1. NiFe5Hf6 in Immm, (001)-oriented surface, thickness t = 19.8 Å: r2SCAN meta-GGA electronic density of states near the Fermi level (within about 0.2 eV) 0.692 states/eV per atom
2. Cu4YP2 in P4_2/mnm, (001)-oriented surface, thickness t = 3.7 Å: r²SCAN+SOC electronic density of states near the Fermi level (within about 0.2 eV) 0.411 states/eV per atom
3. WTa3HfC5 in I4mm: HSE12s electronic density of states near the Fermi level (within about 0.2 eV) 0.275 states/eV per atom
4. Ni2TeSe3 in R-3m, sheet, 1 layer: rVV10 (remark: doubtful) electronic density of states near the Fermi level (within about 0.2 eV) 0.576 states/eV per atom
5. PtIr in I4_1/amd: GGA-PBEsol electronic density of states near the Fermi level (within about 0.2 eV) 1.145 states/eV per atom, average vF 4.481 10⁵ m/s
6. Ga5PtRh4 in P4/mmm, (101)-oriented surface, thickness t = 8.6 Å: optB88-vdW electronic density of states near the Fermi level (within about 0.2 eV) 0.420 states/eV per atom
7. Heusler InAg2Y, (110)-oriented surface, thickness t = 9.7 Å: MS-PBEl electronic density of states near the Fermi level (within about 0.2 eV) 0.550 states/eV per atom
8. ZnNiBe6 in R-3m, (11-20)-oriented surface, thickness t = 9.2 Å: HSE12 electronic density of states near the Fermi level (within about 0.2 eV) 0.205 states/eV per atom
9. Pd2Y7S2, (010) film, with a thickness of about 15 Å, orientation given in the ordered crystal's own axes: GGA-PBEsol electronic density of states near the Fermi level (within about 0.2 eV) 1.096 states/eV per atom
10. Ni3Pt5Fe2 in P4/mmm, (101)-oriented surface, thickness t = 10.6 Å: HISS electronic density of states near the Fermi level (within about 0.2 eV) 0.293 states/eV per atom, DOS spin polarization near EF -23.36 %, maximum local spin moment 3.509 μ_B
11. WMn2Ga in P4/mmm: r2SCAN meta-GGA electronic density of states near the Fermi level (within about 0.2 eV) 0.537 states/eV per atom, average vF 3.209 10⁵ m/s, DOS spin polarization near EF 36.66 %, maximum local spin moment 3.281 μ_B
12. D019 GaFe3 in P6_3/mmc, (10-10)-oriented surface, thickness t = 4.4 Å: GAM electronic density of states near the Fermi level (within about 0.2 eV) 0.709 states/eV per atom, DOS spin polarization near EF -49.72 %, maximum local spin moment 2.671 μ_B
13. Ir2NbTiY in I-4m2, (100)-oriented surface, thickness t = 6.5 Å: HSE06 hybrid DFT electronic density of states near the Fermi level (within about 0.2 eV) 0.701 states/eV per atom
14. ZrPdAg in I4mm, (110) surface, 9.8 Å film: r²SCAN+SOC electronic density of states near the Fermi level (within about 0.2 eV) 0.574 states/eV per atom
15. Ni6RhW in I4/mmm: r²SCAN+SOC electronic density of states near the Fermi level (within about 0.2 eV) 0.968 states/eV per atom, maximum local spin moment 0.652 μ_B, max. abs. orbital moment on a single atom 0.049 μ_B
16. ordered Mg2PdGa0.5Al0.5 in P-6m2, (11-20)-oriented surface, thickness t = 10.9 Å: DFT-LDA electronic density of states near the Fermi level (within about 0.2 eV) 0.512 states/eV per atom
17. Ga5Rh6Sc in Cmmm, (010)-oriented surface, thickness t = 6.4 Å: HISS electronic density of states near the Fermi level (within about 0.2 eV) 0.362 states/eV per atom
18. NbZrSb in Pnma, (100)-oriented surface, thickness t = 11.0 Å: HSE06 hybrid DFT electronic density of states near the Fermi level (within about 0.2 eV) 0.507 states/eV per atom
19. PdIr2Fe in R-3m, (11-20)-oriented surface, thickness t = 4.0 Å: GGA-PBEsol electronic density of states near the Fermi level (within about 0.2 eV) 1.235 states/eV per atom, DOS spin polarization near EF 5.59 %, maximum local spin moment 2.659 μ_B
20. Cu3Pt in I4/mmm, (100)-oriented surface, thickness t = 3.7 Å: GGA-PBEsol (remark: doubtful) electronic density of states near the Fermi level (within about 0.2 eV) 0.515 states/eV per atom
21. NbGeTe4 in Cmc21, sheet, 2 layers: DFT-LDA electronic density of states near the Fermi level (within about 0.2 eV) 0.457 states/eV per atom
22. PdRh8 in I4/mmm, (110)-oriented surface, thickness t = 11.4 Å: r²SCAN+rVV10 electronic density of states near the Fermi level (within about 0.2 eV) 1.524 states/eV per atom
23. Pt2Pd2Sn, (100) film, about 9 Å thick ({100} on the underlying tetragonal axes), with Cu for the outermost Pd: HSE06 hybrid DFT electronic density of states near the Fermi level (within about 0.2 eV) 0.305 states/eV per atom
24. NbRbCs2OF5 in I4mm, (100)-oriented surface, thickness t = 13.3 Å: r2SCAN meta-GGA (remark: doubtful: the average over energy may be far from the value at the Fermi level itself, and can even change the other way) electronic density of states near the Fermi level (within about 0.2 eV) 0.611 states/eV per atom